{"compound": "La2ScNiPt2C4", "space_group": "Pmm2", "method": "DFT (r2SCAN)", "volume [Å³/atom]": 16}
{"compound": "Al2MoO6", "space_group": "C2", "method": "DFT (r2SCAN)", "volume [Å³/atom]": 16}
{"compound": "Mg3NiSb", "space_group": "R3m", "method": "r2SCAN+rVV10", "volume [Å³/atom]": 21}
{"compound": "BaCu3O5Sb", "space_group": "P4/nmm", "method": "DFT (r2SCAN)", "volume [Å³/atom]": 19}
{"compound": "HfLaO5V", "space_group": "Pca21", "system": "nonmagnetic calculation", "method": "DFT (r2SCAN)", "volume [Å³/atom]": 12}
{"compound": "CuIn3Pt4", "space_group": "Pbam", "system": "nonmagnetic calculation", "method": "r2SCAN+rVV10", "volume [Å³/atom]": 17}
{"compound": "Mg2O3V", "space_group": "Pmma", "method": "r2SCAN+U", "volume [Å³/atom]": 10}
{"compound": "Mo2NiO6", "space_group": "Pbcn", "method": "hybrid DFT (HSE06)", "volume [Å³/atom]": 11}
{"compound": "Ba3LaMo3O12", "space_group": "R3c", "method": "r2SCAN+U", "volume [Å³/atom]": 20}
{"compound": "H6IrLi3", "space_group": "P-31m", "method": "DFT (r2SCAN)", "volume [Å³/atom]": 10}
{"compound": "GaN4SbZn2", "space_group": "I-4", "method": "r2SCAN+rVV10", "volume [Å³/atom]": 12}
{"compound": "Be2GeN2O", "space_group": "Cmc21", "method": "DFT (r2SCAN)", "volume [Å³/atom]": 9}